Simulation summary

Task: estimate the r2SCANh result for Sr2BaBN3 (P4/mmm).
Answer: theoretical energy band gap 0.87 eV

Q: What does HSE06 give for Ca2 Cd1 Pt2 (Immm)?
A: The lowest q = 0 optical phonon frequency ν_opt (minus sign if imaginary) is 74.77 cm-1.

Q: What does r²SCAN give for Al1 Be1 In1 S3 Se1 (P1)?
A: The crystallographic density D_x is 3.548 g cm⁻³, the ⟨d_NN⟩ is 2.211 Å, the cell length a is 5.448 Å, the unit-cell edge length b is 5.473 Å, the length of lattice vector c is 6.342 Å and the mean Se–neighbor distance (3 nearest neighbors) is 2.409 Å.

Task: estimate the r²SCAN result for Ir1 Mn1 Te1 (F-43m).
Answer: average volume per atom 19.5 Å³ per atom

Q: What does PET-OMat-S (machine-learned potential) give for MgTaCo2 (P4/mmm) (-0.8% biaxial strain in the (001) plane)?
A: The lowest q = 0 optical phonon frequency ν_opt (minus sign if imaginary) is 147.3 cm-1.

Q: What does LDA give for Ru3 Ta1 (P63/mmc)?
A: The near-Fermi-level density of states (DOS, window half-width ≈ 0.2 eV) is 1.226 states/eV per atom.

Q: What does PET-OMAD-S (machine-learned potential) give for C4 Si1 Ta2 Ti1 (P3m1)?
A: The c44 is 60.47 GPa, the Poisson's ratio from the Hill-averaged bulk and shear moduli is 0.326, the polycrystalline P-wave velocity is 6.159 km s⁻¹, the aggregate shear-wave velocity V_S is 3.128 km s⁻¹ and the θ_D from the mean sound velocity is 446.0 K.

Task: estimate the r²SCAN result for Al4 S7 Sr1 (C2/c) (uniaxial strain ε = -1% along [010]).
Answer: longest Sr–X distance (X = first-shell neighbor) 3.376 Å and strain averaged over the two transverse directions 0.198 %

Q: What does r²SCAN give for Cd4 Hg1 Se1 Te4 (R3m) (+1.5% equibiaxial strain in (0001), other strain components zero)?
A: The theoretical E_g (direct) is 0.367 eV.

Q: What does r²SCAN give for zirconium nitride (P-62m) (remark: without LO-TO splitting)?
A: The highest-frequency Γ mode without LO–TO splitting is 686 cm-1.

Task: estimate the LDA result for Mg1 S3 Sn2 (I4/mmm).
Answer: ΔE_f -0.83 eV atom⁻¹

Task: estimate the PBEsol result for Mo4 Ta1 (I4/m) (remark: without LO-TO splitting).
Answer: highest-frequency Γ mode without LO–TO splitting 264 cm-1

Q: What does PBEsol give for Bi1 Na2 O6 Ta1 (R3) (under an applied pressure of 2 GPa) (remark: without LO-TO splitting)?
A: The highest-frequency Γ mode without LO–TO splitting is 816 cm-1.

Q: What does PBEsol give for ZrNb3C2N2 (P4/mmm) (on the lattice of TiNb3C2N2)?
A: The near-Fermi-level density of states (DOS, window half-width ≈ 0.2 eV) is 0.346 states/eV per atom.

Task: estimate the PBEsol result for Ge1 O8 Ti3 (Pmmm).
Answer: average volume per atom 10.1 Å³ per atom

Task: estimate the SOGGA result for ordered Sn0.6Ge0.4S2 (P-3m1).
Answer: direction-averaged hole mass m_h (harmonic mean) 1.301 m_e

Task: estimate the PBEsol result for Al1 Ga3 S4 Se4 Sr2 (Pm).
Answer: direction-averaged hole mass m_h (harmonic mean) 0.736 m_e, G_H 22.39 GPa, E_Hill 55.78 GPa, largest normal-mode wavenumber at the simulation cell's Brillouin-zone center 438.7 cm-1, energy of mixing ΔE_mix (reference states: SrGa2S2Se2 and SrAl2S2Se2, both in space group Cccm) 0.439 meV atom⁻¹ and Poisson's ratio from the Hill-averaged bulk and shear moduli 0.246

Q: What does HSE06 give for Ag1 Cu1 In2 S2 Se2 (P1)?
A: The ΔE_f is -0.58 eV atom⁻¹.

Q: What does PBEsol+DMFT give for Ir1 Ni5 (Cmmm) (biaxially strained by -1.5% in the (010) plane)?
A: The maximum dynamically screened moment of a d shell in the paramagnetic state is 0.222 Bohr magnetons, the largest instantaneous d-shell magnetic moment is 1.057 Bohr magnetons and the quasiparticle mass enhancement is 1.674.

Task: estimate the PBEsol result for Ag3 Nb1 O4 (Imm2).
Answer: theoretical energy band gap 0.70 eV

Task: estimate the r²SCAN result for Cu2 Ge1 La6 Se14 Si1 (P3) (remark: without LO-TO splitting).
Answer: highest-frequency Γ mode without LO–TO splitting 435 cm-1

Q: What does PBEsol give for Co2RuSi2 (I4/mmm)?
A: The near-Fermi-level density of states (DOS, window half-width ≈ 0.2 eV) is 1.223 states/eV per atom, the c11 is 219.0 GPa, the c12 is 231.6 GPa, the c13 is 197.1 GPa, the c33 is 310.9 GPa and the c44 is 30.78 GPa.

Q: What does HSE06 give for Ba1 Ni3 (R-3m) (uniaxial strain ε = +2% along [0001])?
A: The near-Fermi-level density of states (DOS, window half-width ≈ 0.2 eV) is 0.563 states/eV per atom, the mean Fermi speed is 4.663 10⁵ m/s, the strain energy E_s is 2.829 meV atom⁻¹ and the axial stress under uniaxial loading (tensile positive) is 2.440 GPa.

Task: estimate the HSE06 result for potassium calcium iodide (R-3).
Answer: theoretical energy band gap 5.17 eV